Relaxed structures from a DFT study of Ir on Al's site in In3AlAs4 (P-43m)

They can include metastable forms and reference structures, such as a clean host or a free molecule. Learned potentials proposed many of the starting structures, and made any amorphous part.

A periodic cell (Al5As24In18Ir, charge -2, net moment 2 μB), relaxed in DD-RSH-CAM:
48
Lattice="-5.9727 -5.9727 5.9727 -5.9727 5.9727 5.9727 -5.9727 0 -11.9455" pbc="T T T"
As -10.563 -1.452 -7.352
As -7.386 1.419 -7.43
Al -5.963 0.012 -5.992
In -8.945 3.008 -6.042
In -9.003 -3.036 -5.922
As -10.611 -4.655 -4.648
As -7.41 -1.409 -4.564
As -10.525 1.486 -4.556
As -4.537 1.441 -4.545
In -11.886 -3.035 -3.044
In -5.987 -2.955 -2.981
In -14.868 -0.035 -3.041
In -8.977 0.029 -3.01
In -12.009 3.032 -2.999
In -2.952 0.063 -2.945
As -16.416 -1.375 -1.484
As -10.531 -1.409 -1.44
As -4.537 -1.417 -1.431
As -13.38 1.433 -1.424
As -7.398 1.442 -1.441
As -10.505 4.553 -1.444
In -8.962 -2.949 0
Al -11.957 0.013 0.004
Al -5.966 0.009 -0.003
In -8.96 2.999 -0.002
As -13.384 -1.417 1.43
As -7.392 -1.412 1.443
As -10.522 1.443 1.44
As -4.54 1.427 1.42
As -7.415 4.552 1.444
As -1.489 -1.358 1.47
In -14.969 0.062 2.943
In -11.935 -2.954 2.981
In -6.031 -3.036 3.044
In -8.946 0.029 3.009
In -3.05 -0.042 3.035
In -5.912 3.024 2.992
As -13.387 1.443 4.546
As -7.312 -4.652 4.647
As -10.515 -1.406 4.565
As -7.397 1.486 4.556
In -8.92 -3.033 5.918
Al -11.961 0.016 5.993
Al -5.975 0.022 5.973
In -8.968 3.016 6.042
Ir -5.965 5.765 5.959
As -7.357 -1.455 7.352
As -10.532 1.424 7.426

A periodic cell (Al5As24In18Ir, charge +4, net moment 2 μB), relaxed in DD-RSH-CAM:
48
Lattice="-5.9727 -5.9727 5.9727 -5.9727 5.9727 5.9727 -5.9727 0 -11.9455" pbc="T T T"
As -7.318 -1.346 -10.584
In -8.977 0.054 -8.93
As -10.51 -1.434 -7.4
As -7.395 1.44 -7.387
In -8.925 -2.977 -6.007
Al -5.98 0.001 -5.937
In -8.943 2.977 -5.913
As -10.601 -4.602 -4.613
As -10.516 1.412 -4.559
As -7.405 -1.435 -4.531
As -4.541 1.431 -4.535
In -11.988 -2.976 -2.977
In -8.949 0.005 -2.977
In -3.018 -0.032 -2.992
In -11.865 2.96 -2.966
In -5.976 2.975 -2.99
As -10.496 -1.444 -1.446
As -4.563 -1.406 -1.403
As -13.364 1.428 -1.431
As -7.398 1.436 -1.425
As -10.527 4.585 -1.42
In -8.961 -3.017 -0.005
Al -11.907 -0.008 -0.018
Al -6.014 -0.005 0.019
In -8.956 2.979 -0.006
As -13.349 -1.407 1.41
As -7.424 -1.447 1.441
As -10.515 1.439 1.417
As -4.564 1.437 1.438
As -7.393 4.594 1.412
In -5.931 -2.971 2.972
In -14.904 -0.036 2.989
In -8.973 0.004 2.969
In -11.938 2.977 2.98
In -6.055 2.975 2.965
As -10.514 -1.432 4.528
As -13.379 1.438 4.521
As -7.318 -4.595 4.621
As -7.399 1.412 4.553
Al -11.941 0.01 5.928
In -8.976 2.964 5.914
Ir -5.984 -5.96 5.982
In -9.002 -2.975 6.007
Al -5.967 -0.005 5.966
As -7.403 -1.424 7.398
As -10.531 1.436 7.392
In -8.944 0.053 8.921
As -10.615 -1.329 10.602

A periodic cell (Al5As24In18Ir, charge -4), relaxed in DD-RSH-CAM:
48
Lattice="-5.9727 -5.9727 5.9727 -5.9727 5.9727 5.9727 -5.9727 0 -11.9455" pbc="T T T"
As -7.38 1.379 -7.469
As -10.536 -1.446 -7.377
As -10.59 4.601 -7.314
In -8.962 2.98 -6.102
Al -11.939 -0.007 -5.964
Al -5.94 0.029 -6.022
In -8.997 -2.993 -5.873
As -10.57 -4.604 -4.595
As -13.343 -1.447 -4.555
As -4.538 1.464 -4.574
As -13.255 4.632 -4.647
As -7.362 -1.367 -4.543
As -10.529 1.478 -4.55
In -11.855 -3.007 -3.011
In -8.977 0.043 -3.007
In -2.933 0.095 -2.962
In -12.094 2.99 -2.998
In -5.974 -2.934 -2.942
In -14.951 -0.131 -2.93
As -10.518 4.521 -1.458
As -10.538 -1.351 -1.395
As -4.483 -1.425 -1.415
As -13.424 1.4 -1.372
As -7.386 1.456 -1.444
In -8.955 -2.898 0.013
Ir -17.875 0.025 -0.003
Al -5.926 0.026 -0.036
In -8.955 3.008 0.007
Al -11.982 0.029 0.054
As -13.422 -1.426 1.43
As -7.372 -1.349 1.419
As -4.478 1.399 1.384
As -10.528 1.463 1.464
As -7.389 4.518 1.472
In -2.955 -0.152 2.928
In -6.057 -3.01 3.033
In -11.94 -2.938 2.964
In -8.938 0.046 3.023
In -14.966 0.091 2.979
In -5.825 2.975 3.004
As -7.313 -4.625 4.623
As -10.547 -1.37 4.561
As -13.371 1.465 4.6
As -7.383 1.475 4.57
In -8.899 -2.998 5.874
Al -11.965 0.029 6.041
In -8.93 2.996 6.123
As -10.527 1.395 7.476

A periodic cell (Al5As24In18Ir, charge -3, net moment 1 μB), relaxed in DD-RSH-CAM:
48
Lattice="-5.9727 -5.9727 5.9727 -5.9727 5.9727 5.9727 -5.9727 0 -11.9455" pbc="T T T"
As -7.339 -1.299 -10.561
As -7.431 1.408 -7.439
As -10.559 -1.484 -7.348
In -8.966 3.038 -6.055
Ir -11.92 -5.95 -5.98
Al -11.941 0.001 -5.964
Al -5.983 0.025 -6.015
In -8.994 -3.052 -5.899
As -13.319 -1.486 -4.58
As -7.4 -1.4 -4.554
As -10.528 1.491 -4.555
As -4.573 1.474 -4.593
As -10.535 -4.657 -4.544
In -11.874 -3.045 -3.001
In -5.978 -2.94 -2.959
In -14.885 -0.113 -2.987
In -8.979 0.043 -3.015
In -2.991 0.074 -3.024
In -12.033 3.038 -2.999
As -10.532 -1.372 -1.421
As -4.513 -1.406 -1.434
As -16.516 -1.322 -1.39
As -13.385 1.416 -1.419
As -7.392 1.446 -1.442
As -10.508 4.542 -1.428
In -8.959 -2.905 0.013
Al -11.959 0.03 0.033
Al -5.948 0.019 -0.012
In -8.953 2.996 0.009
As -13.394 -1.404 1.446
As -7.375 -1.384 1.449
As -4.514 1.405 1.426
As -7.393 4.54 1.445
As -10.516 1.452 1.466
In -6.024 -3.057 3.025
In -11.936 -2.939 2.981
In -3.015 -0.126 2.994
In -8.929 0.043 3.032
In -14.911 0.075 3.037
In -5.864 3.025 3.001
As -7.374 -4.663 4.57
As -10.515 -1.392 4.571
As -13.342 1.478 4.618
As -7.374 1.491 4.568
In -8.916 -3.046 5.906
Al -11.925 0.033 6.033
In -8.922 3.052 6.063
As -10.465 1.422 7.446

A periodic cell (Al5As24In18Ir, charge +3, net moment 1 μB), relaxed in DD-RSH-CAM:
48
Lattice="-5.9727 -5.9727 5.9727 -5.9727 5.9727 5.9727 -5.9727 0 -11.9455" pbc="T T T"
As -7.324 -1.346 -10.566
As -10.506 -1.431 -7.399
As -7.395 1.44 -7.396
In -8.93 -2.968 -6.009
Al -5.985 -0.003 -5.942
In -8.949 2.977 -5.926
As -10.592 -4.607 -4.614
As -10.51 1.407 -4.555
As -7.407 -1.441 -4.525
As -4.533 1.433 -4.542
In -11.983 -2.968 -2.983
In -8.943 -0.001 -2.974
In -3.013 -0.038 -3
In -14.903 0.058 -3.004
In -11.867 2.969 -2.985
In -5.974 2.975 -2.999
As -10.504 -1.445 -1.447
As -4.563 -1.407 -1.404
As -13.364 1.446 -1.441
As -7.39 1.434 -1.429
As -10.523 4.575 -1.417
In -8.961 -2.989 -0.005
Al -11.918 0.007 -0.028
Al -6.001 0.008 0.025
Ir -0.01 0.006 0.007
In -8.96 2.961 -0.005
As -13.352 -1.406 1.404
As -7.412 -1.448 1.441
As -10.524 1.434 1.425
As -4.56 1.45 1.443
As -7.401 4.577 1.412
In -5.935 -2.967 2.979
In -14.909 -0.039 2.993
In -8.975 -0.001 2.971
In -3.017 0.057 3.002
In -11.942 2.977 2.995
In -6.051 2.982 2.981
As -10.51 -1.439 4.524
As -13.386 1.43 4.533
As -7.328 -4.605 4.613
As -7.405 1.411 4.551
Al -11.937 -0.003 5.939
In -8.975 2.969 5.922
In -8.988 -2.971 6.008
Al -5.973 -0.007 5.97
As -7.413 -1.426 7.398
As -10.53 1.436 7.399
As -10.609 -1.333 10.578

A periodic cell (Al5As24In18Ir), relaxed in DD-RSH-CAM:
48
Lattice="-5.9727 -5.9727 5.9727 -5.9727 5.9727 5.9727 -5.9727 0 -11.9455" pbc="T T T"
As -7.416 1.441 -7.394
As -10.586 -1.467 -7.33
In -8.985 -3.061 -5.992
Al -5.979 0.01 -5.961
In -8.946 3.053 -5.995
As -10.629 -4.708 -4.697
As -7.443 -1.444 -4.576
As -10.518 1.498 -4.56
As -4.523 1.43 -4.52
In -11.938 -3.074 -3.053
In -14.79 0.022 -3.121
In -5.995 -2.973 -3.001
In -8.974 0.019 -3.011
In -11.958 3.096 -3.039
In -2.974 -0.011 -2.944
As -10.526 -1.461 -1.482
As -16.35 -1.26 -1.513
As -13.335 1.466 -1.485
As -4.586 -1.413 -1.422
As -7.403 1.426 -1.432
As -10.511 4.568 -1.421
In -8.963 -2.972 -0.002
Al -11.927 0.012 -0.041
Al -5.997 0.007 0.04
In -8.958 2.987 -0.001
As -13.336 -1.411 1.421
As -10.516 1.428 1.432
As -7.409 4.572 1.422
As -7.397 -1.466 1.483
As -1.555 -1.238 1.502
As -4.588 1.461 1.479
In -14.948 -0.015 2.943
In -11.926 -2.971 3
In -8.947 0.019 3.01
In -5.964 3.089 3.03
In -5.98 -3.075 3.053
In -3.125 0.023 3.114
As -13.402 1.431 4.518
As -10.482 -1.437 4.575
As -7.404 1.499 4.56
As -7.299 -4.704 4.7
In -8.942 -3.057 5.986
Al -11.943 0.017 5.962
Al -5.975 0.049 5.972
In -8.965 3.063 5.997
Ir -5.966 5.714 5.96
As -7.333 -1.471 7.327
As -10.501 1.445 7.395

A periodic cell (Al5As24In18Ir, charge -2), relaxed in DD-RSH-CAM:
48
Lattice="-5.9727 -5.9727 5.9727 -5.9727 5.9727 5.9727 -5.9727 0 -11.9455" pbc="T T T"
As -7.505 1.423 -7.423
Al -6.046 0.002 -6.026
In -9.001 3.095 -6.032
In -9.012 -3.142 -5.949
As -7.459 -1.457 -4.591
As -10.549 1.494 -4.58
As -4.622 1.459 -4.631
As -10.499 -4.766 -4.518
In -14.834 -0.114 -3.066
In -3.068 0.023 -3.103
In -11.913 -3.133 -3.032
In -6.001 -2.965 -2.996
In -9.005 0.016 -3.048
In -12.01 3.079 -3.028
As -10.551 -1.435 -1.481
As -4.562 -1.407 -1.462
As -13.357 1.409 -1.483
As -7.418 1.408 -1.462
As -10.522 4.537 -1.413
In -8.977 -2.932 -0.008
Al -11.951 0 -0.01
Al -5.99 -0.005 -0.001
In -8.968 2.956 -0.007
As -13.375 -1.412 1.445
As -1.435 -1.234 1.426
As -7.412 4.538 1.399
As -7.395 -1.439 1.466
As -10.523 1.414 1.451
As -4.58 1.409 1.461
In -6.023 -3.132 3.007
In -11.94 -2.97 2.984
In -3.105 -0.111 3.045
In -8.936 0.02 3.031
In -5.923 3.076 3.009
In -14.863 0.018 3.088
As -7.437 -4.761 4.504
As -4.629 -1.546 4.604
As -10.487 -1.448 4.574
As -13.324 1.466 4.62
As -7.387 1.494 4.563
In -8.932 -3.133 5.919
Ir -5.98 -5.962 5.961
Al -11.896 0.011 6.011
Al -5.982 -0.01 5.965
In -8.926 3.104 6.011
As -7.338 -1.547 7.321
As -10.426 1.43 7.401
As -10.523 -1.241 10.507

A periodic cell (Al5As24In18Ir, charge -1, net moment 1 μB), relaxed in DD-RSH-CAM:
48
Lattice="-5.9727 -5.9727 5.9727 -5.9727 5.9727 5.9727 -5.9727 0 -11.9455" pbc="T T T"
As -7.439 1.457 -7.391
As -10.589 -1.491 -7.323
Al -11.943 0.039 -5.97
Al -6.002 0.018 -5.981
In -8.965 3.093 -6.007
Ir -11.937 5.75 -5.978
In -9.005 -3.094 -5.947
As -10.584 -4.738 -4.612
As -13.295 -1.494 -4.62
As -7.446 -1.439 -4.578
As -10.526 1.515 -4.561
As -4.559 1.452 -4.56
In -14.788 -0.002 -3.114
In -11.903 -3.085 -3.038
In -5.989 -2.956 -2.995
In -8.981 0.032 -3.023
In -2.996 0.034 -3.001
In -11.974 3.101 -3.015
As -10.527 -1.433 -1.47
As -16.38 -1.252 -1.523
As -13.34 1.456 -1.468
As -4.563 -1.395 -1.441
As -7.402 1.432 -1.44
As -10.505 4.573 -1.41
In -8.959 -2.947 0.001
Al -11.933 0.018 -0.018
Al -5.983 0.012 0.023
In -8.956 2.989 0.001
As -13.35 -1.394 1.444
As -10.51 1.434 1.445
As -7.407 4.573 1.414
As -7.388 -1.439 1.477
As -1.525 -1.237 1.519
As -4.574 1.452 1.465
In -6.005 -3.086 3.042
In -11.924 -2.956 2.998
In -14.915 0.034 3.004
In -8.932 0.032 3.026
In -5.937 3.094 3.01
In -3.122 -0.001 3.114
As -7.331 -4.736 4.617
As -10.471 -1.434 4.582
As -13.356 1.454 4.565
As -7.386 1.515 4.565
In -8.91 -3.091 5.945
Al -11.913 0.023 5.986
In -8.939 3.1 6.009
As -10.469 1.461 7.395
